- Mo(C2H5)I3* + H* → MoI3* + C2H6* step on the (110) surface of Mo: harmonic transition-state theory on r²SCAN+rVV10//rev-vdW-DF2 (remark: the same calculation in rev-vdW-DF2 missed its lab check on barriers; a bond is so stretched that an adsorbate may be little more than its pieces; further bonds break past the saddle) log10 of the backward rate constant in s⁻¹ (300 °C, per site at unit coverages) 7.0